* neodymium metaborate (space group C2/c): r²SCAN average Bader volume of Nd 15.5 Å³, average Bader volume of B 1.4 Å³, average Bader volume of O 13.7 Å³
* Co3In2Nb (space group P4/mmm): r²SCAN average Bader volume of Nb 13.9 Å³, average Bader volume of Co 14.2 Å³, average Bader volume of In 17.1 Å³
* Ca2NiRuO6 (space group C2/m): r²SCAN+U average Bader volume of Ca 11.6 Å³, average Bader volume of Ni 8.2 Å³, average Bader volume of Ru 9.2 Å³, average Bader volume of O 12.1 Å³
* rubidium perrhenate (space group I41/a): r²SCAN average Bader volume of Rb 26.1 Å³, average Bader volume of Re 11.4 Å³, average Bader volume of O 18.5 Å³
* F6MgPu (space group C2/m): r²SCAN+U average Bader volume of Mg 4.5 Å³, average Bader volume of Pu 16.6 Å³, average Bader volume of F 17.0 Å³
* InSe4Ta (space group C2/m): r²SCAN+rVV10 average Bader volume of In 16.4 Å³, average Bader volume of Ta 13.4 Å³, average Bader volume of Se 30.1 Å³
* GaLa2O6Sc (space group P21/c): r²SCAN average Bader volume of La 17.7 Å³, average Bader volume of Sc 7.9 Å³, average Bader volume of Ga 6.9 Å³, average Bader volume of O 12.6 Å³
* AsAuSe (space group Cm): r²SCAN+rVV10 average Bader volume of Au 22.6 Å³, average Bader volume of As 20.9 Å³, average Bader volume of Se 23.8 Å³
* Cl6Fr2GaK (space group Fm-3m): r²SCAN+rVV10 average Bader volume of Fr 42.5 Å³, average Bader volume of K 19.2 Å³, average Bader volume of Ga 8.9 Å³, average Bader volume of Cl 31.6 Å³
* MnO4Ti (space group Cccm): r²SCAN+U average Bader volume of Mn 6.6 Å³, average Bader volume of Ti 6.9 Å³, average Bader volume of O 13.0 Å³
* tricalcium silicate (space group P63mc): r²SCAN average Bader volume of Ca 12.2 Å³, average Bader volume of Si 2.9 Å³, average Bader volume of O 16.6 Å³
* GeI6SrTl2 (space group R3): r²SCAN+rVV10 average Bader volume of Tl 35.5 Å³, average Bader volume of Sr 20.4 Å³, average Bader volume of Ge 19.3 Å³, average Bader volume of I 51.8 Å³
* Cu2MnNi (space group I-4m2): r²SCAN average Bader volume of Mn 10.7 Å³, average Bader volume of Ni 12.4 Å³, average Bader volume of Cu 12.0 Å³
* InLi4MgPt2 (space group P-4m2): r²SCAN average Bader volume of Li 3.5 Å³, average Bader volume of Mg 7.2 Å³, average Bader volume of Pt 39.8 Å³, average Bader volume of In 23.1 Å³
* C16H15NOS (space group P1): r²SCAN+rVV10 average Bader volume of C 9.6 Å³, average Bader volume of H 6.2 Å³, average Bader volume of O 18.6 Å³, average Bader volume of N 11.4 Å³, average Bader volume of S 25.8 Å³
* BiPbRb (space group Imm2): r²SCAN+rVV10 average Bader volume of Rb 29.8 Å³, average Bader volume of Pb 38.4 Å³, average Bader volume of Bi 43.6 Å³
* lishizhenite (ZnFe2(SO4)4·14H2O): r²SCAN+U+rVV10 average Bader volume of Zn 8.7 Å³, average Bader volume of Fe 7.5 Å³, average Bader volume of H 1.7 Å³, average Bader volume of S 3.5 Å³, average Bader volume of O 16.5 Å³
* Ga4Pd (space group P-421c): r²SCAN average Bader volume of Pd 19.0 Å³, average Bader volume of Ga 16.5 Å³
* AlB2Mn5Nb2 (space group P4/mbm): r²SCAN average Bader volume of Nb 13.6 Å³, average Bader volume of Mn 12.3 Å³, average Bader volume of Al 10.1 Å³, average Bader volume of B 9.6 Å³
* GdSe3TlZn (space group Cmcm): r²SCAN+rVV10 average Bader volume of Tl 30.2 Å³, average Bader volume of Gd 17.1 Å³, average Bader volume of Zn 13.9 Å³, average Bader volume of Se 33.3 Å³
* PbCo2(HPO3)3 (space group Cm): r²SCAN+U average Bader volume of Pb 22.0 Å³, average Bader volume of Co 9.2 Å³, average Bader volume of H 7.7 Å³, average Bader volume of P 3.6 Å³, average Bader volume of O 14.8 Å³
* Sr2Pd4AuGe3 (space group P-4m2): r²SCAN average Bader volume of Sr 18.2 Å³, average Bader volume of Pd 21.3 Å³, average Bader volume of Au 23.0 Å³, average Bader volume of Ge 19.0 Å³
* BaCu3Sr (space group P3m1): r²SCAN+rVV10 average Bader volume of Ba 39.5 Å³, average Bader volume of Sr 40.5 Å³, average Bader volume of Cu 19.5 Å³
* MoVW (space group Amm2): r²SCAN average Bader volume of V 10.7 Å³, average Bader volume of W 17.8 Å³, average Bader volume of Mo 16.2 Å³